Within r²SCAN, the (100) surface of Ba(NO3)Cl [Pnma] (ending in O over half a plane of N, 2 O, Cl and Ba, from the bulk band edges) is found to have an IP of 8.41 eV.
the ordered FeSe1.5S0.5 (100) surface [Pm] (S termination above Fe, from the bulk band edges) was studied in r²SCAN, where its IP equals 5.57 eV.
Within HSE, the (10-2) surface plane of CuGeO3 (copper metagermanate) [P2_1/c] (O termination above CuGeO, from the bulk band edges) is found to have an IP of 7.93 eV.
the BaAl4O7 (100) surface [Pmn2_1] (Al termination above 2 O, from the bulk band edges) was studied in HSE, where its IP equals 7.93 eV.
The (001) surface of Pr4N2Te3 [Pnma] (ending in Te over Pr, from the bulk band edges) was studied in r2SCAN+rVV10 (remark: 4f levels left out), where its IP equals 4.24 eV.
Within HSE, the (001) surface plane of NiGa2O4 (nickel gallium oxide) [P4_122] (a half layer of Ga termination above NiGaO4, from the bulk band edges) is found to have an IP of 6.91 eV.
the CaRhF6 (0001) surface [R-3] (Ca termination above 3 F, from the bulk band edges) was studied in r²SCAN, where its IP equals 7.35 eV.
the YCuZnAs2 (10-12) surface [P3m1] (As termination above Zn, from the bulk band edges) was studied in r²SCAN, where its IP equals 4.13 eV.
Within r²SCAN, the olivine Mn2GeS4 (121) surface (S termination above 2 S, from the bulk band edges) is found to have an IP of 5.60 eV.
Within r²SCAN, the scheelite-type calcium molybdenum oxide (101) surface (O termination above O, Mo and O, from the bulk band edges) is found to have an IP of 9.33 eV.
the Y2P4O13 (110) surface [C222_1] (O (out of YPO2) termination above O, YPO (out of YPO2) and O, from the bulk band edges) was studied in HSE, where its IP equals 9.45 eV.
Within r²SCAN, the CaZn7O8 (10-10) surface [P3m1] (Zn2O termination above O, from the bulk band edges) is found to have an IP of 6.54 eV.